First-principles data

N12 run on tetragonal TiMo3 in P4/nmm (remark: doubtful) finished: average DOS within approximately ±0.2 eV of the Fermi level = 0.666 states/eV per atom
vdW-DF run on tetragonal LaAuAl5 in P4/mmm finished: average DOS within approximately ±0.2 eV of the Fermi level = 0.347 states/eV per atom
DFT-LDA run on FeNi2MgN in P4/mmm finished: average DOS within approximately ±0.2 eV of the Fermi level = 1.001 states/eV per atom, spin polarisation of the electronic states near the Fermi level = -7.11 %, maximum local spin moment = 1.387 μB
DFT (PBEsol) run on hexagonal V4AuSiC2 in P-6m2 (remark: doubtful: the average over energy may be far from the value at the Fermi level itself, and can even change the other way) finished: average DOS within approximately ±0.2 eV of the Fermi level = 0.646 states/eV per atom
TM run on tetragonal SrAuPtSi2 in I-4m2, same cell size and shape as SrAuCuSi2 finished: average DOS within approximately ±0.2 eV of the Fermi level = 0.479 states/eV per atom
r2SCAN meta-GGA run on hexagonal NbAuAl in P6_3/mmc finished: average DOS within approximately ±0.2 eV of the Fermi level = 0.592 states/eV per atom, free-carrier plasma energy averaged over all directions = 3.244 eV, basal-plane Drude plasma energy ħω_p = 2.898 eV, Drude ħω_p (c-axis component) = 3.844 eV, directionally averaged resistivity–mean free path product = 16.96 10⁻¹⁶ Ω m², in-plane ρ0 × λ (⊥ c) = 20.79 10⁻¹⁶ Ω m²
rev-vdW-DF2 run on Ag3InSb2 in I4/mmm (remark: doubtful) finished: average DOS within approximately ±0.2 eV of the Fermi level = 0.384 states/eV per atom
HSE06 hybrid DFT run on Zr3CuZn2 in P4mm finished: average DOS within approximately ±0.2 eV of the Fermi level = 0.440 states/eV per atom
DFT-LDA run on orthorhombic SnPbSi in Imm2 finished: average DOS within approximately ±0.2 eV of the Fermi level = 0.126 states/eV per atom, Hill shear modulus = 26.87 GPa, Young's modulus (Voigt–Reuss–Hill average) = 68.54 GPa, VRH Poisson's ratio = 0.276, speed of sound (longitudinal, polycrystalline) = 3.590 km s⁻¹, polycrystalline transverse sound velocity = 1.998 km s⁻¹
rMS-RPBEl run on orthorhombic TiAg in Pmma finished: average DOS within approximately ±0.2 eV of the Fermi level = 0.805 states/eV per atom, mean Fermi velocity ⟨vF⟩ = 3.530 10⁵ m/s, spin polarisation of the electronic states near the Fermi level = 3.36 %, maximum local spin moment = 0.981 μB
r2SCAN meta-GGA run on LuCo2Ge2 in I4/mmm, -1.5% uniaxial strain along [001] finished: average DOS within approximately ±0.2 eV of the Fermi level = 0.529 states/eV per atom, elastic strain energy = 2.072 meV/atom, longitudinal stress in uniaxial tension (+) or compression (−) = -2.594 GPa
optB88-vdW run on trigonal ReVS3Se in P3m1 finished: average DOS within approximately ±0.2 eV of the Fermi level = 0.868 states/eV per atom
HSE06 hybrid DFT run on tetragonal Sr2CuO4 in I4/mmm, at p = 8 GPa finished: average DOS within approximately ±0.2 eV of the Fermi level = 0.087 states/eV per atom
r2SCAN meta-GGA run on hexagonal Zr4SbC2As in P-6m2 (remark: doubtful: the average over energy may be far from the value at the Fermi level itself, and can even change the other way) finished: average DOS within approximately ±0.2 eV of the Fermi level = 0.515 states/eV per atom
r2SCAN meta-GGA run on trigonal Ge3Si2C in P3m1, +0.8% isotropic strain within the (11-20) plane finished: average DOS within approximately ±0.2 eV of the Fermi level = 0.062 states/eV per atom, elastic strain energy = 1.574 meV/atom, direction-averaged in-plane stress σip (positive for tension) = 1.706 GPa
HSE06 hybrid DFT run on Sn9Si in R3m, +2% biaxial strain in the (0001) plane finished: average DOS within approximately ±0.2 eV of the Fermi level = 0.042 states/eV per atom, elastic strain energy = 8.415 meV/atom, direction-averaged in-plane stress σip (positive for tension) = 1.944 GPa
rMS-RPBEl run on rhombohedral Sc2N in R-3m finished: average DOS within approximately ±0.2 eV of the Fermi level = 0.747 states/eV per atom, structural energy difference relative to the P63mc form = 3.20 meV/atom
DFT (PBEsol) run on tetragonal ZrVSi in P4/nmm finished: average DOS within approximately ±0.2 eV of the Fermi level = 0.487 states/eV per atom
r2SCAN meta-GGA run on Cd2NH in R-3m finished: average DOS within approximately ±0.2 eV of the Fermi level = 0.177 states/eV per atom, mean Fermi velocity ⟨vF⟩ = 2.838 10⁵ m/s
HSE06 hybrid DFT run on YPdSi2 in R-3m finished: average DOS within approximately ±0.2 eV of the Fermi level = 0.277 states/eV per atom, mean Fermi velocity ⟨vF⟩ = 7.342 10⁵ m/s
rMS-RPBEl run on hexagonal YPt2Al in P6_3/mmc finished: average DOS within approximately ±0.2 eV of the Fermi level = 0.510 states/eV per atom
HSE06 hybrid DFT run on CrB-type YGe, shear strain of +1.2% between the [010] and [100] directions finished: average DOS within approximately ±0.2 eV of the Fermi level = 0.393 states/eV per atom, mean Fermi velocity ⟨vF⟩ = 5.738 10⁵ m/s, elastic strain energy = 0.526 meV/atom, tangential stress = 0.624 GPa
DFT-LDA run on trigonal InSnSe3 in P-31m finished: average DOS within approximately ±0.2 eV of the Fermi level = 0.057 states/eV per atom
r2SCAN+SOC run on cubic Ir3In in Pm-3m finished: average DOS within approximately ±0.2 eV of the Fermi level = 0.920 states/eV per atom
DFT (PBEsol) run on RhMn in R-3m (remark: not the ground state; doubtful) finished: average DOS within approximately ±0.2 eV of the Fermi level = 1.195 states/eV per atom, mean Fermi velocity ⟨vF⟩ = 3.644 10⁵ m/s
LDA+SOC run on Zn2Sn in Fm-3m finished: average DOS within approximately ±0.2 eV of the Fermi level = 0.289 states/eV per atom, mean Fermi velocity ⟨vF⟩ = 10.79 10⁵ m/s
OFR2 run on tetragonal HfNi2Cu in P4/mmm finished: average DOS within approximately ±0.2 eV of the Fermi level = 0.297 states/eV per atom, mean Fermi velocity ⟨vF⟩ = 5.692 10⁵ m/s
rev-vdW-DF2 run on trigonal Hf2VNbN4 in P3m1 finished: average DOS within approximately ±0.2 eV of the Fermi level = 0.371 states/eV per atom
SOGGA run on tetragonal WMoRh2 in P4/mmm finished: average DOS within approximately ±0.2 eV of the Fermi level = 0.468 states/eV per atom, mean Fermi velocity ⟨vF⟩ = 7.230 10⁵ m/s
LDA (VWN) run on LuCuSi in P63mc, +3% biaxial strain in the (0001) plane finished: average DOS within approximately ±0.2 eV of the Fermi level = 0.165 states/eV per atom
DFT (PBEsol) run on orthorhombic Mo2Ru in Cmme finished: average DOS within approximately ±0.2 eV of the Fermi level = 1.048 states/eV per atom, free-carrier plasma energy averaged over all directions = 6.522 eV, directionally averaged resistivity–mean free path product = 6.546 10⁻¹⁶ Ω m²
DFT-LDA run on HfZrS2Te2 in Cm, +2% biaxial strain in the (100) plane, other dimensions held finished: average DOS within approximately ±0.2 eV of the Fermi level = 0.101 states/eV per atom